DFT results

Crystal, Symmetry, System, Functional, Remark, Result, experiment
In2TeSe, -, 2D sheet, GGA-PBE, doubtful, electron affinity 4.30 eV, -
Mg2ZnO3, "P-3m1, trigonal", (0001) in-plane biaxial strain of -0.8%, GW (G₀W₀@PBE), -, theoretical smallest direct gap 5.229 eV, -
SnZr2N4, "Imma, orthorhombic", -, GLLB-SC, -, hole mass (harmonic mean over directions) 0.706 m_e, -
Mn3Sn, "P6_3/mmc, hexagonal", FM ordering, AM05, -, net magnetic moment 1.23 μB/atom, -
ferroelectric LiTaO3, R3c, -, GGA-PBEsol, -, density 7.442 g/cm³; mean distance to the nearest neighbour 1.945 Å; lattice constant a 5.144 Å; mean distance from the Ta site to its 6 nearest neighbours 1.990 Å, "density = 7450 kg/m³ (single crystal, trigonal 3m), a = 5.154, c = 13.781 Å (single crystal, 298 K, congruent composition)"
NiFe, "R-3m, rhombohedral", -, vdW-DF2, -, density of states within about 0.2 eV of the Fermi level 1.045 states/eV per atom; mean Fermi velocity 3.196 10⁵ m/s; spin polarisation near the Fermi level -69.93 %; largest spin moment on one atom 2.736 μB, "Fe0.5Ni0.5 (alloy, Fm-3m): ordered moment = 2.6 μB (for Fe, neutron diffraction and magnetometry)"
InGaAlAs3, "P1, triclinic", -, PBE+D3(BJ), doubtful: it includes the strain energy of another functional's geometry, energy relative to the Cm order 2.595 meV/atom, -
K5AgTe3, P-62m, -, GGA-PBE, doubtful: it includes the strain energy of another functional's geometry, formation energy -0.79 eV/atom, -
Al2AsSb, "R3m, rhombohedral", -, GGA-PBE, -, formation energy -0.29 eV/atom, -
Cd6S5Se, "P-4m2, tetragonal", -, PET-OMAD-S+D3(BJ) (machine-learned potential), -, lowest optical phonon at the zone centre (negative if imaginary) 30.39 cm⁻¹, -
CaCdMn2Bi4, Pmm2, -, GGA-PBEsol, -, volume 25.4 Å³/atom, -
Ta2Nb3N5, "R-3m, rhombohedral", -, r²SCAN, -, density of states within about 0.2 eV of the Fermi level 0.396 states/eV per atom, -
Sn2GeSe3, "P-3m1, trigonal", -, GGA-PBEsol, -, formation energy -0.38 eV/atom, -
WO3, Pm-3m, -0.8% biaxial strain in the (110) plane, WC, without LO-TO splitting, highest zone-center phonon frequency 624 cm-1, -
CaTi2S4, "I4_1/amd, tetragonal", -, GGA-PBEsol, -, density of states within about 0.4 eV of the Fermi level 0.623 states/eV per atom; spin polarisation near the Fermi level 49.25 %; largest spin moment on one atom 0.564 μB; energy relative to the P2/m structure 126.4 meV/atom, -
Na2SnMoO6, "R-3, rhombohedral", -, GGA-PBEsol, -, volume 11.7 Å³/atom, -
MnCoPt3Pd3, "P-4m2, tetragonal", "under uniaxial strain of -3.6% in the [001] direction, other dimensions fixed", GGA-PBEsol, -, net magnetic moment 0.92 μB/atom, -
In2AlP2Sb, Imm2, -1% uniaxial strain along [001], r²SCAN, -, "hole mass (harmonic mean over directions) 0.172 m_e; energy relative to the unstrained cell 0.514 meV/atom; uniaxial stress, positive in tension -0.595 GPa", -
HfZrS4, "P-3m1, trigonal", -, GW (G₀W₀@LDA), -, theoretical smallest direct gap 2.461 eV, -
CrMo3O12, "Pm, monoclinic", fixed WMo3O12 cell, HSE03, doubtful, theoretical band gap 1.74 eV, -
Sr2ZrSnO6, "Pmm2, orthorhombic", -, GGA-PBEsol, -, density 5.809 g/cm³; mean distance to the nearest neighbour 2.176 Å; lattice constant a 4.100 Å; lattice constant b 8.149 Å; lattice constant c 4.117 Å; mean distance from the Sn site to its 5 nearest neighbours 2.036 Å, -
PdCo5, "P-6m2, hexagonal", -, GGA-PBE, -, formation energy 0.06 eV/atom, -
BiTaSe4, -, "2D sheet, ΔL/L_0 = +1% along the in-plane direction orthogonal to a shortest lattice vector, other dimensions clamped", GGA-PBEsol, -, work function 5.65 eV, -
BaSrRuO4, I4mm, "+2% biaxial strain in the (001) plane, other dimensions held", GGA-PBEsol, -, mean distance to the nearest neighbour 2.179 Å; shortest distance from Ru to its first shell of neighbours 1.985 Å; longest distance from Ru to its first shell of neighbours 2.094 Å, -